Computed values

- Al₃LiNa₆Ge₂O₁₂ in #7: DFT-r2SCAN V/N 12.6 Å³ per atom
- FeSi₁₆C₁₅ in #8: DFT-r2SCAN elastic shear modulus 162 GPa, modulus of elasticity 385 GPa